First-principles data

At the r²SCAN+rVV10 level, monoclinic (P21/c) Hf0.5Zr0.5O2 with Gd on 12.5% of the cation sites and F on 6.25% of the anion sites (stress-free, one quasi-random Hf14Zr14Gd4O60F4 cell) shows a monoclinic angle of 99.0 degrees and a volume per cation site of 35.73 Å³.

According to r²SCAN+rVV10, monoclinic HfO$_2$ (P21/c) in which lanthanum takes 12.5% of the metal sites by successively filling neighboring metal planes normal to the polar phase's c axis and is compensated by vacancies at 3.12% of the oxygen positions (Hf$_{28}$La$_4$O$_{62}$ supercell, zero stress) has a monoclinic angle of 98.0 degrees and a volume per cation site of 35.48 Å³.